α-Al2O3 (R-3c), Ga on Al's site next to interstitial Cu, charge +2, spin 1/2, about C1 symmetry, nucleus: Cu with 6 O at 1.90 to 2.04 Å and 2 Al at 2.24 to 2.25 Å, part of the defect and with the most spin by HSE06 (remark: transition-metal guests' couplings missed their lab check; much of the isotropic part may be the PAW potential's error; the orbital term is left out, and may be large) → smallest-magnitude principal value of the ⁶³Cu hyperfine tensor 311 MHz, middle-magnitude principal ⁶³Cu HFCC -370 MHz, ⁶³Cu principal hyperfine coupling constant (largest in magnitude) -649 MHz, ⁶³Cu Fermi contact term due to core polarisation -212 MHz
monoclinic hafnium(IV) oxide (P2₁/c), Lu-Cu pair (Lu_Hf–Cuᵢ), charge +1, spin 1/2, about C1 symmetry, nucleus: Cu with 4 O at 1.90 to 1.92 Å and 2 Hf at 2.55 Å, part of the defect and with the most spin by HSE06 (remark: transition-metal guests' couplings missed their lab check; much of the isotropic part may be the PAW potential's error; the orbital term is left out, and may be large) → smallest-magnitude principal value of the ⁶³Cu hyperfine tensor -120 MHz, middle-magnitude principal ⁶³Cu HFCC -122 MHz, ⁶³Cu principal hyperfine coupling constant (largest in magnitude) -890 MHz, ⁶³Cu Fermi contact term due to core polarisation -191 MHz